Computed values

Formula; Symmetry; System; Method; Remark; Result
layered perovskite Sr2TiO4 (Ruddlesden-Popper) with 2 La in place of Sr and 2 Al in place of Ti for every 4 formula units; -; lowest arrangement found, stress-free, space group Pmma, the ideal Ruddlesden-Popper cell's axes a ≤ b, single domain at 0 K and fixed strain; LDA; the same calculation in r2SCAN+rVV10 missed its lab check; "lowest principal static permittivity 18.8; middle principal static permittivity 25.3; highest principal static permittivity 32.3"
homogeneous gas-phase protolytic reaction between NbI5 and N2H4 producing Nb(NH2NH)I4 and HI; -; -; ωB97X-D3(BJ); -; "transition-state entropy at 298 K and 1 bar (relative to the separated reactants, singlet path, step 2 of 2) -170.6 J/(mol K); zero-point contribution to the transition-state enthalpy (relative to the separated reactants, singlet path, step 2 of 2) -8.9 kJ/mol"
gaseous trimethoxyborane (B(OMe)3); -; "C atom (bonded to 3 H and O; one of 3 alike), isolated molecule"; PBEsol ΔSCF on r2SCAN+rVV10 geometries; -; "core-level C 1s binding energy (from the vacuum level, calibrated to one measured line) 292.17 eV; core-level C 1s binding-energy shift (relative to C bonded to 4 H in gaseous CH4) 1.33 eV"
NbS (niobium(II) sulfide); P-6m2; (0001) top surface, current in that plane and perpendicular to [11-20], single crystal with fully diffuse surfaces; r2SCAN + a Boltzmann size-effect model; "not checked against measurements; its bulk resistivity comes from a calculation that missed its lab check"; "square-wire resistivity at 295 K (5 nm wide) 43.2 μΩ cm; square-wire resistivity at 295 K (10 nm wide) 32.8 μΩ cm; square-wire resistivity at 295 K (20 nm wide) 27.7 μΩ cm"
HfC (hafnium(IV) carbide); Fm-3m; -; r²SCAN; -; "mean Bader charge of Hf 2.07 e; mean Bader charge of C -2.07 e"
diamond cubic Si; Fd-3m; interstitial Hf, charge +2, spin 1, about C3v symmetry, nucleus: Si with 4 Si at 2.33 to 2.36 Å, 4.85 Å from the atom with the most spin, mean of 3 alike; DD-PBE0 on HSE06 geometries; "the ground state is unsure; the isotropic part lacks core polarization"; "isotropic ²⁹Si hyperfine coupling a -9.79 MHz; axial ²⁹Si hyperfine coupling b (A∥ = a + 2b) -0.61 MHz"
gas-phase reaction Te(OEt)2 + NH3 → Te(NH2)(OEt) + EtOH; -; -; r2SCAN-D4//PBE0-D3(BJ); "not checked against measurements; the barrier from the reactants' complex may be much higher"; activation enthalpy at 298 K (one step, from separated reactants) 59.4 kJ/mol
loss of one H atom from adsorbed CH3N to the Al/Rh-terminated RhAl(110) surface, leaving CH2N* and H*; -; -; RPBE//rev-vdW-DF2; -; activation barrier from the adsorbed reactant 1.02 eV